Calculated properties

[DFT (PBEsol)] Ba2Sr6Ca (C2/m, monoclinic), (001) surface plane, slab thickness = 11.9 Å: surface energy = 0.45 J/m2
[SG4] In2AlNAs2 (P3m1, trigonal), (11-20) surface plane, slab thickness = 5.9 Å (remark: doubtful: it includes the strain energy of another functional's geometry): surface energy = 0.61 J/m2
[HSE06 hybrid DFT] zinc fluorotitanate (R-3, rhombohedral), (11-20) surface plane, slab thickness = 13.3 Å (remark: doubtful: it includes the strain energy of another functional's geometry): surface energy = 0.75 J/m2
[DFT (PBEsol)] Pd2SeS3 (P21), (100) surface, 5.8 Å film: surface energy = 0.40 J/m2
[r2SCAN meta-GGA] Li4SSe (P4/mmm), (101) surface, 6.7 Å film: surface energy = 0.36 J/m2
[DFT-LDA] Zn2GaPN4 (I-4, tetragonal), (100) surface plane, slab thickness = 6.7 Å (remark: doubtful: it includes the strain energy of another functional's geometry): surface energy = 3.15 J/m2
[HSE06 hybrid DFT] RbCuO2 (Cmcm, orthorhombic), (100) surface plane, slab thickness = 9.7 Å: surface energy = 0.21 J/m2
[DFT (PBEsol)] MgZr6Bi2 (P-62m, hexagonal), (10-10) surface plane, slab thickness = 6.7 Å: surface energy = 1.54 J/m2
[BEEF-vdW] V2ZnN (P63/mmc), (10-10) surface, 12.4 Å film (remark: doubtful: it includes the strain energy of another functional's geometry): surface energy = 2.41 J/m2
[DFT (PBEsol)] LaScAgGa (F-43m, cubic), (110) surface plane, slab thickness = 12.6 Å: surface energy = 0.96 J/m2
[r2SCAN meta-GGA] GaAlSSe2 (Cc, monoclinic), (010) surface plane, slab thickness = 11.5 Å: surface energy = 0.38 J/m2
[SevenNet-l3i5 (machine-learned potential)] CsLiCdO2 (P-1, triclinic), (010) surface plane, slab thickness = 22.5 Å: surface energy = 0.39 J/m2
[r2SCAN meta-GGA] NiZrGeAs (P4/nmm), (100) surface, 3.7 Å film: surface energy = 1.37 J/m2
[BEEF-vdW] U2Ni2Sn (P4/mbm, tetragonal), (100) surface plane, slab thickness = 13.3 Å (remark: doubtful: it includes the strain energy of another functional's geometry): surface energy = 1.67 J/m2
[DFT (PBEsol)] SrNiF4 (Cmc21), (010) surface, 7.2 Å film (remark: not the ground state): surface energy = 0.36 J/m2
[r2SCAN+D3(BJ)-ATM] KPtO6I (P312, trigonal), (11-20) surface plane, slab thickness = 10.4 Å: surface energy = 1.20 J/m2
[DFT-LDA] Sn5BiSe6 (C2/m, monoclinic), (010) surface plane, slab thickness = 18.6 Å (remark: doubtful: it includes the strain energy of another functional's geometry): surface energy = 0.47 J/m2
[DFT (PBEsol)] PtPd (P-6m2, hexagonal), (11-20) surface plane, slab thickness = 12.2 Å: surface energy = 2.10 J/m2
[r2SCAN meta-GGA] TaNbNi2Al4 (Cm), (010) surface, 7.5 Å film: surface energy = 1.94 J/m2
[CHGNet 0.3.0+D3(BJ) (machine-learned potential)] RbLaS2 (R-3m, rhombohedral), (11-20) surface plane, slab thickness = 8.5 Å: surface energy = 0.65 J/m2
[PET-OMat-S (machine-learned potential)] MoPd12 (Im-3), (001) surface, 11.0 Å film: surface energy = 1.56 J/m2
[MACE-MPA-0 (machine-learned potential)] TiW2 (I4/mmm, tetragonal), (110) surface plane, slab thickness = 11.1 Å: surface energy = 2.77 J/m2
[r2SCAN meta-GGA] WRu2 (I41/amd, tetragonal), (001) surface plane, slab thickness = 17.6 Å: surface energy = 3.43 J/m2
[DFT (PBEsol)] Rh4NiIn5 (P4/mmm, tetragonal), (110) surface plane, slab thickness = 8.8 Å: surface energy = 1.30 J/m2
[DFT-LDA] ordered Ta0.875Nb0.125 (I4/mmm, tetragonal), (100) surface plane, slab thickness = 4.6 Å (remark: doubtful: it includes the strain energy of another functional's geometry): surface energy = 2.86 J/m2
[DFT (PBEsol)] LaRhGe (C2/m, monoclinic), (010) surface plane, slab thickness = 8.8 Å: surface energy = 1.45 J/m2
[BEEF-vdW] Ti6Al2C (Fm-3m, cubic), (111) surface plane, slab thickness = 14.1 Å (remark: doubtful: it includes the strain energy of another functional's geometry): surface energy = 1.98 J/m2
[optB88-vdW] Ta8Co (I4/mmm), (110) surface, 6.8 Å film (remark: doubtful: it includes the strain energy of another functional's geometry): surface energy = 2.80 J/m2
[HSE06 hybrid DFT] BaNi3 (R-3m), (10-10) surface, 11.7 Å film (remark: doubtful: it includes the strain energy of another functional's geometry): surface energy = 1.23 J/m2
[SevenNet-l3i5 (machine-learned potential)] CaCo2P2 (P4/nmm, tetragonal), (100) surface plane, slab thickness = 3.8 Å: surface energy = 1.06 J/m2
[rev-vdW-DF2] Sc2Co2Zn (Immm, orthorhombic), (100) surface plane, slab thickness = 7.9 Å (remark: doubtful: it includes the strain energy of another functional's geometry): surface energy = 1.81 J/m2
[r2SCAN meta-GGA] ScPdGa (Pnma), (001) surface, 3.7 Å film: surface energy = 1.77 J/m2